Within PET-OMat-S (machine-learned potential), Hf2TiSiO8 (I-4m2) (-2.4% uniaxial strain along [110]) is found to have a V/N of 12 Å³/atom.